DFT results

* rock-salt ZrN [Fm$\bar{3}$m, No. 225], (110) facet, 9.7 Å thick: GGA-PBE density of electronic states g(E) within roughly 0.2 eV on either side of the Fermi level 0.374 states/eV per atom
* VSe$_{2}$ [P$\bar{3}$m1, No. 164], 2D sheet, 3-layer stack: PBE+D3(BJ) near-E$_{F}$ spin polarization -5.12 %